With rev-vdW-DF2, we obtain for CH3CH(CH3)O adsorbed on Ir(111) a shortest O–Ir bond length between adsorbate and surface of 2.17 Å, an internal C-C bond length of the adsorbate of 1.51 Å and a d(C–O) in the adsorbate of 1.47 Å.